DFT results

YGe3 in Pm-3m | PET-OMAD-S (machine-learned potential) | lowest zone-center optical phonon frequency (negative if imaginary) 36.79 cm⁻¹
As4 Be1 Hg1 Pb2 in I-42m | DFT (PBEsol) | calculated bandgap 0.00 eV
beta-Sn in I41/amd, -0.8% biaxial strain in the (100) plane | GFN1-xTB (tight binding) (remark: doubtful) | E_strained − E_unstrained -96.15 meV atom⁻¹ | mean in-plane normal stress in the tension-positive convention 3.008 GPa
Cu2TlAlS4 in I-4 | rev-vdW-DF2 (remark: doubtful: it includes the strain energy of another functional's geometry) | heat of formation -0.61 eV atom⁻¹
ordered Cs0.5K1.5AuSb in Pm | r2SCAN meta-GGA | volume per atom 36.3 Å³/atom
Nb1 Pt6 Ti1 in P4/mmm | HSE06 hybrid DFT | heat of formation -0.82 eV atom⁻¹
Bi1 In1 Te2 in R-3m | r2SCAN meta-GGA | volume per atom 33.7 Å³/atom
Ga1 Sn1 Ti4 in P-6m2, ε_biax = -4.5% in the (11-20) plane | optB86b-vdW | volume per atom 15.9 Å³/atom
ordered Si0.5Ge0.5 in R-3m, ε_biax = +1% in the (11-20) plane | WC | E_strained − E_unstrained 2.392 meV atom⁻¹ | mean in-plane normal stress in the tension-positive convention 1.741 GPa
ordered In0.8Ga0.2As0.8Sb0.2 in I-4m2, ε_biax = +1.5% in the (001) plane | r2SCAN+D3(BJ)-ATM | E_strained − E_unstrained 3.098 meV atom⁻¹ | mean in-plane normal stress in the tension-positive convention 1.149 GPa
L12 Pt3In in Pm-3m | DFT (PBEsol) | resistivity ρ at 300 K 20.0 μΩ-cm
Hf4 Pd1 Zn1 in Cmmm | HSE06 hybrid DFT | calculated bandgap 0.00 eV